First-principles data

[r²SCANh] LiKCsSb [P2₁/m] (remark: doubtful: it includes the strain energy of another functional's geometry): enthalpy of mixing ΔH_mix from the Cmcm end members K₂LiSb and Cs₂LiSb = -2.968 meV atom⁻¹